r2SCAN+SOC predicts that Y2Cu3Al2 (C2/m) has a volume of 18 A^3/atom. DFT-HSE06 gives an Ir(Cu) center in theta-Al2Cu (I4/mcm, tetragonal) (6.25% Ir) a density of states within about 0.4 eV of the Fermi energy of 0.317 states/eV per atom. TM predicts that Ag2AlGaTe6Zn2 (P1, triclinic) (remark: doubtful: it includes the strain energy of another functional's geometry) has a mixing energy relative to AgZnGaTe3 and AgZnAlTe3 in the Cm structure of 0.212 meV/atom. DFT-r2SCAN predicts that Au4Cu5Ni (P4/mmm, tetragonal) has a density of states within about 0.2 eV of the Fermi energy of 0.348 states/eV per atom. DFT-PBEsol predicts that Ni7PdPt3 (P1, triclinic) has a density of states within about 0.4 eV of the Fermi energy of 1.466 states/eV per atom, a spin polarization around the Fermi energy of -52.08 % and a largest on-site spin moment of 0.741 μB. DFT-PBEsol gives a neutral O(i) center in As2Cr (Pnn2, orthorhombic) (36-atom cell) a maximum host-atom displacement Δr_max of 0.723 Å. optB88-vdW predicts that a free-standing 2D crystal of AlInTe3 (R3m, rhombohedral) (2 layers) has a density of states within about 0.2 eV of the Fermi energy of 0.407 states/eV per atom. DFT-r2SCAN predicts that Zr4NiS8 (C2/m) has a density of states within about 0.4 eV of the Fermi energy of 0.337 states/eV per atom, a G_VRH of 34.33 GPa, an E_VRH of 87.55 GPa, a ν_VRH of 0.275, a vL (polycrystal) of 5.081 km/s and a S-wave velocity of the polycrystalline material of 2.831 km/s. DFT (LDA) gives CuMgP (F-43m, cubic) a harmonic mean of the directional hole effective masses of 0.196 m_0. optPBE-vdW gives a La(Hf) center in HfNi2Si2 (I4/mmm, tetragonal) (1 in 5) an energy of substitution of 0.3 eV. DFT-HSE06 gives a (010) film of NbPd2 (about 10 Å thick, with Ag for the outermost Pd) a calculated band gap Eg of 0.0 eV. r2SCAN+D3(BJ) predicts that P substituting for Se (site 1 of 4) in TiSn2S2Se4 (Cm) (1 in 12) has an energy of substitution of 2.0 eV. DFT-PBEsol gives the (100) surface of Mn3Ga2Al (Cmmm) (7.6 Å film) (remark: doubtful) a density of states within about 0.2 eV of the Fermi energy of 0.708 states/eV per atom and a spin polarization around the Fermi energy of 4.66 %. DFT-HSE06 gives a (001)-oriented surface of In2OSc4 (I4/mmm, tetragonal) (22.6 Å film) (remark: doubtful: it includes the strain energy of another functional's geometry) a γ_surf of 0.8 J/m2. DFT (LDA) gives a Ge(In) center (next to 3 S and 3 Se) in In4S2Se3 (C2/m, monoclinic) (1 in 12) a density of states within about 0.4 eV of the Fermi energy of 0.237 states/eV per atom. DFT-PBEsol gives Al7Co2Fe2 (C2/m, monoclinic) a volume of 13 A^3/atom. DFT-r2SCAN gives AuInPd2 (P4/mmm, tetragonal) a unit-cell parameter a of 4.141 Å and a unit cell dimension c of 3.878 Å. DFT-HSE06 predicts that a P(S) center (site 1 of 2) in ordered ScSe0.25S0.75 (Cmmm, orthorhombic) (1 in 12) has an energy of substitution of 0.2 eV. vdW-DF3-opt1 gives a Sc(Cu) center in tetra-auricupride (AuCu) (1 in 16) a density of states within about 0.4 eV of the Fermi energy of 0.314 states/eV per atom. r2SCAN+SOC predicts that Ag11NiSn4 (Pmm2, orthorhombic) has a density of states within about 0.4 eV of the Fermi energy of 0.325 states/eV per atom. DFT-r2SCAN predicts that Co3Mn5 (Cmmm, orthorhombic) (remark: doubtful) has a density of states within about 0.4 eV of the Fermi energy of 0.979 states/eV per atom, a spin polarization around the Fermi energy of 17.63 % and a largest on-site spin moment of 2.879 μB. DFT-PBEsol predicts that ordered Mg0.5Hg0.5Te (I-42d, tetragonal) has a harmonic mean of the directional hole effective masses of 0.195 m_0, a G_VRH of 12.53 GPa, an E_VRH of 33.93 GPa, a second-order elastic constant C11 of 48.02 GPa and a second-order elastic constant C12 of 33.28 GPa. DFT-HSE06 gives a neutral Sb vacancy in double perovskite Cs2NaSbCl6 (Fm-3m) (40-atom cell) a calculated gap between the highest occupied and lowest unoccupied levels of 0.800 eV and a largest on-site spin moment of 0.212 μB. r2SCAN+rVV10 gives a neutral Au interstitial in Au4In7Bi (P-43m) (24-atom cell, from the pure elements) a defect formation enthalpy ΔHf of 0.9 eV.